Computed values

Within r2SCAN with spin–orbit coupling, hole-type charge carriers in magnesium tetraphosphide (space group P21/c, no. 14) (remark: The undoped crystal's own electrons and holes change the coefficient by 10 μV/K or more up to 10¹⁹ per cm³ at 900 K, and the second set's often at heavier doping and lower temperature too. Those values hang on the gap, and on giving electrons and holes the same relaxation time. r2SCAN usually makes a gap too narrow. HSE06 gives these bands a gap of 1.20 eV) is found to have a largest ratio of power factor to scattering time at 300 K of 16 ×10¹⁰ W/(m K² s), a largest ratio of power factor to scattering time at 600 K of 40 ×10¹⁰ W/(m K² s) and a largest ratio of power factor to scattering time at 900 K of 59 ×10¹⁰ W/(m K² s).
Within r2SCAN with spin–orbit coupling, mobile electrons in C14H28N2O12Zn (space group P-1, no. 2) (remark: The electrons are so heavy that they may hop rather than move in bands, which the calculation assumes) is found to have a largest ratio of power factor to scattering time at 300 K of 1.2 ×10¹⁰ W/(m K² s), a largest ratio of power factor to scattering time at 600 K of 0.68 ×10¹⁰ W/(m K² s) and a largest ratio of power factor to scattering time at 900 K of 0.46 ×10¹⁰ W/(m K² s).